Calculated properties

With B2GP-PLYP-D3(BJ)//ωB97X-D3(BJ), we obtain for the gas-phase dissociative ionization e⁻ + MoCp2Br2 → MoCpBr2⁺ + Cp + 2 e⁻ (remark: not checked against measurements) a thermochemical threshold energy at 0 K of 10.28 eV.

Calculations on the reaction N-H* + Si2H6 → N-SiH3* + SiH4 (first ligand exchange) on β-Si3N4(0001) with 6.0 NH2 and 6.0 NH per nm² (1.50 nm² cell) with ωB97M-V//r2SCAN+rVV10 with a CCSD(T) cluster correction (remark: r2SCAN+rVV10 missed its lab check on barriers) yield an activation barrier (from the adsorbed state) of 1.50 eV, a transition-state energy (relative to the separated reactants) of 1.08 eV, a reverse barrier (from the adsorbed products) of 2.14 eV and an overall barrier (largest rise from any state to a later one, desorption included) of 1.50 eV.

Calculations on an Al-site vacancy in Al3Li (Pm-3m, No. 221) with r2SCAN + defect scattering theory (remark: not checked against measurements) yield a residual resistivity in the dilute limit of 6.41 μΩ cm per at.%.

With r2SCAN + SOC, we obtain for LiRhGa2 (Fm-3m, No. 225) (remark: not checked against measurements) a squared Drude plasma energy of 56.2 eV².